Computed values

With HSE06, we obtain for N on O's site near the interface of amorphous HfO2 on amorphous In3GaZn2O8 (6.4 Å into the amorphous In3GaZn2O8 from interface 1, at a site bonded to 1 Ga + 2 In + 1 Zn) (remark: one site in one model; this method missed its lab check) an isotropic N-14 hyperfine coupling of the atom with the most spin (charge state 0) of 24.8 MHz. With HSE06, we obtain for N on O's site near the interface of Al2SiO5 on GaN(0001) (0.8 Å into the amorphous Al2SiO5 from interface 1, the Ga face, (0001), of GaN against Al2SiO5, at a site bonded to 2 Al + 1 Ga) (remark: one site in one model; this method missed its lab check) an isotropic N-14 hyperfine coupling of the atom with the most spin (charge state +2) of 43.6 MHz.